First-principles data

When an F atom (bonded to Mo; F-Mo 1.85 Å; one of 3 alike) of intact adsorbed MoF6 on surface-hydroxylated m-HfO2(001) (7.6 OH_br/nm²) (adsorbed at a surface density of 0.95 × 10¹⁴ per cm²) is calculated with r²SCAN on r²SCAN+rVV10 geometries (remark: at best metastable, as a reacted form is lower; less sure, as electrons probably drifted into a level that the hole pulls down), the Bader charge on F in the core-hole state, including the charge of the hole is 0.06 e and the number of electrons gained by the adsorbate on core-hole formation from Bader analysis, which overestimates the charge transfer is 0.35.